Computed values

V_O in amorphous In-Ga-Zn-O (In:Ga:Zn = 10:1:1 at. ratio) (site average) was studied in r2SCAN (remark: a learned potential made the glass; not checked against measurements; the RPA puts such levels lower in energy; leaves out sites that trap nothing, so probably too deep for the whole film; some of its traps are shallow in r2SCAN, and may ionise in a larger cell), where its (2+/0) CTL below the CBM equals -0.66 eV, its energy separation EC − ET for the +2/0 transition, each charge state having made any downhill hop equals -0.84 eV and its ε(+2/0) below the CBM, with both charge states at the same site equals -0.42 eV.
Within RPBE//r2SCAN+rVV10, the reaction OH(surface) + 1/2 F2(g) → F(surface) + 1/2 O2(g) + 1/2 H2(g) on Si0.5Ge0.5(100), with OH on each dimer's Si and H on its Ge, on alternate sides of the row, after replacing 1.6 OH per nm² by F (1.23 nm² surface cell) (remark: r2SCAN+rVV10 missed its lab check on metals; one random arrangement of the alloy) is found to have a mean reaction energy between zero coverage and this coverage of -0.78 eV.
Within r2SCAN-D4//ωB97X-D3(BJ), the gas-phase ligand exchange MoH2Cp2 + Al(C2H5)3 → MoH(C2H5)Cp2 + AlH(C2H5)2 (remark: not checked against measurements) is found to have a ΔH_rxn at 298 K of 68.1 kJ mol⁻¹.
Si on Ga's site next to interstitial H in β-Ga2O3 in C2/m (charge 0, at a 4-fold site of Ga, C1 symmetry, local vibrational mode: the 2nd highest of 5) was studied in r2SCAN, where its change in harmonic wavenumber upon deuteration at the defect's H site equals -458.2 cm^-1 and its harmonic H/D frequency ratio with the defect's H replaced by D equals 1.390.
Within scalar-relativistic r2SCAN, an isolated pair of neutral Ni and W atoms (lowest electronic state found, classical scattering by the repulsive part of the potential, by centre-of-mass energy) (remark: not checked against measurements) is found to have a diffusion cross section at 100 eV of 3.99 Å², a diffusion cross section at 300 eV of 2.64 Å², a diffusion cross section at 1000 eV of 1.56 Å² and a diffusion cross section at 3000 eV of 0.881 Å².
an extra Sc atom in amorphous Si3N4 (charge +2, mean over cells' lowest sites) was studied in r2SCAN (remark: this method missed its lab check; a learned potential made the glass; the guest binds to a flaw of the glass in some cells; an electronic state is unsure), where its shortest Sc–X distance (X = any atom) equals 2.06 Å.
polar orthorhombic (Pca21) HfO2 with Zr on 75% of the cation sites, with the dopants filling adjacent cation planes in turn, normal to the polar phase's c axis (stress-free, Zr24Hf8O64 cell, single domain, axis 1 the long one and 3 along the polarization as counted from fluorite) was studied in PBEsol (remark: not checked against measurements), where its elastic constant C11 equals 375 GPa, its elastic constant C22 equals 382 GPa, its elastic constant C33 equals 370 GPa, its elastic constant C23 equals 127 GPa, its elastic constant C13 equals 114 GPa and its elastic constant C12 equals 149 GPa.
An O atom (neighbours In at 2.10 Å (which has 5 O), In at 2.13 Å (5 O), In at 2.22 Å (6 O), In at 2.31 Å (6 O)) in amorphous In-Ga-Zn oxide (In:Ga:Zn = 2:3:1) (defect-free, quenched sample 2) was studied in r2SCAN (remark: not checked against measurements; a learned potential made the glass), where its O 1s BE shift (initial state only) vs. mean O BE of the defect-free film equals 0.04 eV.
A Hf atom (bonded to 6 O at 2.01 to 2.66 Å and 1 W at 2.92 Å; 2.5 Å into the amorphous HfO2 from the electrode's outer plane) in a stack of amorphous HfO₂ layer between (110)-oriented tungsten electrodes with an additional 6.2 oxygen atoms per square nanometre was studied in LAK ΔSCF on r2SCAN geometries (remark: atoms' shifts narrowly missed their lab check; one small model of the interface; the stack has a lower, rebuilt form; a final state screened by an electron from the metal, up to 1 eV under the poorly screened one; the oxide's binding energies are probably too high), where its shift in Hf 4f core-electron binding energy (CEBE) on going from HfF₄ gas (vacuum-level zero) to the solid (Fermi-level zero) equals -8.85 eV.
The F-H pair (F on Cu's site and interstitial H) in Cu in Fm-3m (108-site supercell) was studied in RPBE on rescaled r2SCAN geometries (remark: not checked against measurements; only an order of magnitude, with no vibrational entropy), where its common logarithm of the equilibrium pair formation constant at 100 °C (pairs over the product of unbound solutes, each normalised per host atom, at infinite dilution) equals 2.6 and its common logarithm of the equilibrium pair formation constant at 400 °C (pairs over the product of unbound solutes, each normalised per host atom, at infinite dilution) equals 1.3.
Within optB88-vdW//rev-vdW-DF2, N₂* dissociation to 2 N* on Ir(211) pre-covered with 11.0 F atoms/nm² (surface cell area 1.09 nm²) (remark: not checked against measurements; the layer rearranges into a higher form than its reference, and a lower one may exist) is found to have a ΔE_rxn (species adsorbed separately) of 1.85 eV.
An O atom (bonded to 2 In and 1 Ga; 3.48 Å from the defect) at an O vacancy (charge +2; the missing O was bonded to 2 In and 1 Ga; nearest metals In at 2.4 Å, In at 2.5 Å, Ga at 3.0 Å, In at 3.2 Å and Ga at 3.4 Å) in a-InGaO (In:Ga = 3:1) was studied in HSE06 on r2SCAN geometries (remark: such values missed their lab check; a learned potential made the glass), where its oxygen-17 quadrupolar coupling C_Q equals 6.05 MHz.
ZnInGaO4 in R3m (ordered model, (1 Ga + 3 Zn)-coordinated O site) was studied in HSE06, where its on-site IFC of O (softest axis) equals 13.5 eV/Å², its middle eigenvalue of the on-site force-constant matrix of O equals 13.5 eV/Å² and its on-site IFC of O (stiffest axis) equals 13.7 eV/Å².
Within RPBE//rev-vdW-DF2, the loss of SiH₃ from adsorbed cyclo[C(CH₂CH₃)(SiH₃)CHCHCHCH] to give EtCp(ads) and SiH₃(ads) on CsCl-type RuSi(110) with a terminating layer of Ru and Si (remark: not checked against measurements) is found to have a ΔE_rxn (species adsorbed separately) of 0.02 eV.
Within r2SCAN, Al impurity at the bcc Mo Σ7 (321)[1̄11] symmetric tilt GB (replacing the least crowded molybdenum atom, one solute atom for every 0.93 nm²) (remark: this method missed its lab check) is found to have a segregation energy ΔE_seg from a bulk Mo substitutional site (negative if bound) of 0.02 eV.
Within LAK + defect scattering theory, a Pt self-interstitial in Pt1 Si1 in Pnma, #62 (remark: not checked against measurements; the crystal distorts easily, so it may depend on the cell; may depend on the cell's size; may not be converged with the cell's size) is found to have a direction-averaged residual resistivity per atomic percent in the dilute limit of 25.7 μΩ cm per at.%.
Within HSE06 (partly with r2SCAN force constants) + T-matrix and Boltzmann transport, Co on Si's site in 3C-SiC in F-43m (charge +1, no free-carrier scattering, 1e20 defects/cm³) (remark: the same calculation in r2SCAN missed its lab check on dopants that give free carriers; the defect's scattering is probably a little low; may not be converged in the phonon mesh; from a small supercell, whose images affect the defect strongly) is found to have a κL at 200 K of 440 W m⁻¹ K⁻¹, a κL at 400 K of 217 W m⁻¹ K⁻¹ and a κL at 600 K of 150 W m⁻¹ K⁻¹.
H interstitial in amorphous In-Ga-Zn-O (In:Ga:Zn = 2:1:1) (averaged over O sites with 2 Ga + 1 Zn neighbours) was studied in r2SCAN (remark: a learned potential made the glass; not checked against measurements), where its relative energy with respect to the average oxygen site, charge +1 equals 0.08 eV.
the gas-phase reaction Al(C2H5)2F → AlH(C2H5)F + C2H4 was studied in transition-state theory on r2SCAN-D4//PBE0-D3(BJ) with Lindemann falloff (remark: the same calculation in ωB97M-V missed its lab check on main-group rates; the saddle lies below the separated products), where its common logarithm of the gas-phase rate coefficient in s⁻¹ at 300 °C, N₂ pressure 100 Pa equals 1.0.
Within DD-r2SCAN, vanadium incorporated on the Hf sublattice in monoclinic HfO₂ (total magnetic moment 2 μB for q = -1 and 3 μB for q = -2) (remark: the host also self-traps holes; such values missed their lab check) is found to have a free-to-bound emission linewidth at 0 K (hole capture in charge state -2) of 0.54 eV.
Within rev-vdW-DF2, the band of the bend of CH bonded to two C and Hf (the 6th highest in wavenumber of 6 such; 3 modes per cell) at the reacting site after the step O-H* + O-Hf(C5H5)(NMe2)2* → (O)2Hf(C5H5)(NMe2)* + HNMe2 (earlier: HfCp(NMe2)3 binds at O-H and loses NMe2 as HNMe2) on amorphous SiO2 with 4.1 OH per nm² (1.5 nm² cell) (remark: not checked against measurements; one small patch, and a learned potential made the glass; the product may have lower forms) is found to have an absolute IR intensity A per cell (E-field perpendicular to the surface) of 85 km/mol.
SrTiO₃ (perovskite, 8 f.u.) with 1 Mg-for-Ti and 2 Ta-for-Ti substitutions (stress-free P4 cell, most stable ordering found, pseudocubic frame with a ≤ b ≤ c, single-domain state at 0 K, strain held fixed) was studied in LDA (remark: the same calculation in r2SCAN+rVV10 missed its lab check; the cell is polar, so this may be a frozen ferroelectric's response; omits the quantum motion that keeps real SrTiO3 non-polar), where its minimum eigenvalue of the total (electronic + ionic) dielectric tensor equals 53.7, its intermediate principal component of the diagonalized static dielectric tensor equals 277 and its largest eigenvalue of the static dielectric tensor equals 277.
Within r2SCAN+rVV10, a vacuum-separated ZrO₂ (100) slab containing 6 cation planes and constructed from the non-centrosymmetric orthorhombic structure (space group Pca2_1) (polar along c, both faces bare) (remark: not checked against measurements) is found to have an ECoN in cation layer 1 from the surface (mean of both sides) of 4.8, an ECoN in cation layer 2 from the surface (mean of both sides) of 6.0 and an ECoN in cation layer 3 from the surface (mean of both sides) of 6.4.
Within harmonic transition-state theory on optB88-vdW//rev-vdW-DF2, the surface reaction Ti(NH)I₂_ads → Ti(NH)I_ads + I_ads on TiN(100), N/Ti termination (remark: the same calculation in rev-vdW-DF2 missed its lab check on barriers; no saddle was found on the path) is found to have a log10 of the forward rate coefficient in s⁻¹ at 200 °C of 4.5, a log10 of the forward rate coefficient in s⁻¹ at 300 °C of 6.2, a log10 of the forward rate coefficient in s⁻¹ at 400 °C of 7.3 and a log10 of the reverse rate coefficient in s⁻¹ per surface site at 300 °C, for unit coverages of the reacting species of 12.7.